a-InGaO (In:Ga = 1:1), O atom (bonded to 1 In and 2 Ga; 3.81 Å from the defect) at an O vacancy (charge +2; the missing O was bonded to 1 In and 2 Ga; nearest metals In at 2.2 Å, Ga at 2.4 Å, Ga at 2.8 Å, In at 2.9 Å and In at 3.4 Å) by HSE06 on r2SCAN geometries (remark: such values missed their lab check; a learned potential made the glass; includes a lasting rearrangement of the glass) -> quadrupole coupling C_Q of ¹⁷O -5.09 MHz